Simulation summary

compound	symmetry	case	experiment	theory	remark	result
LaFeCoB2	I-4m2	neutral Fe-on-Co antisite, 25-atom cell, from the pure elements	-	optB88-vdW	doubtful: it includes the strain energy of another functional's geometry	E$_{f}$ 0.47 eV
orthorhombic strontium hafnium oxide	Pnma	-	a = 4.069 Å (perovskite, on the paper's own axes)	DFT-HSE06	-	a-axis length 5.801 Å; length of lattice vector b 8.164 Å; cell length c 5.764 Å
YOs3B2	P6/mmm	neutral Os-on-Y antisite, 36-atom cell	-	rev-vdW-DF2	-	average DOS within approximately ±0.4 eV of the Fermi level 0.560 states/eV per atom
ErPd2Sn intermetallic	-	(110)-oriented slab, about 9 Å thick, with La for the outermost Er	-	DFT-PBEsol	-	workfunction 2.75 eV
LiScRu$_{2}$O$_{6}$	Pmc2$_{1}$	-	-	DFT-PBEsol	-	ΔE$_{f}$ -1.85 eV/atom
Hf$_{6}$RhSn$_{2}$	P$\bar{6}$2m	-	-	rev-vdW-DF2	-	average DOS within approximately ±0.4 eV of the Fermi level 0.839 states/eV per atom
Hf$_{3}$CuC	Cmcm	-	-	DFT-PBEsol	-	ΔE$_{f}$ -0.52 eV/atom
CsRbAuCl (11$\bar{2}$0) surface	R3m	slab thickness = 9.6 Å	-	DFT-PBEsol	-	computed smallest valence-to-conduction band gap at the same k-point 2.800 eV
NiO2	P63mc	-	-	rVV10	doubtful: it relaxed to a cell whose proportions differ from the given one's by over 8%	cell volume per atom 10.0 Å³ per atom
andalusite (Al$_{2}$SiO$_{5}$)	-	carbon-for-oxygen substitution (site 4 of 4), 1 in every 20 substituted	-	PBEsol+D3(BJ)	doubtful: it includes the strain energy of another functional's geometry	substitution energy 9.16 eV
Y$_{5}$ScPt$_{6}$	C2/m	-	-	DFT-r2SCAN	-	a-axis length 8.462 Å; length of lattice vector b 14.65 Å; cell length c 4.869 Å
CsSnS$_{3}$	-	(110) film, ≈7 Å thick, S → O substitution at the outermost S sites	-	DFT-HSE06	-	computed smallest valence-to-conduction band gap at the same k-point 3.146 eV
BaNb7O9	P4/mmm	Zn substituting for Nb (site 3 of 3), 1 in 14	-	DFT-PBEsol	-	average DOS within approximately ±0.4 eV of the Fermi level 0.315 states/eV per atom
Nb$_{6}$IrSn	Pm$\bar{3}$	gallium-for-tin substitution, 1 in every 4 substituted	-	DFT-HSE06	doubtful: it includes the strain energy of another functional's geometry	substitution energy -0.56 eV
NbSe$_{2}$Cl$_{2}$	P$\bar{1}$	-	-	DFT (LDA)	doubtful	hole conductivity effective mass (directional harmonic mean) 2.208 mₑ
NiSiP$_{2}$ (11$\bar{2}$0) surface	P3m1	slab thickness = 5.2 Å	-	DFT-r2SCAN	-	mean nearest-neighbour distance 2.152 Å; film thickness measured between the outermost atomic centers 4.110 Å; minimum nearest-neighbour distance 2.097 Å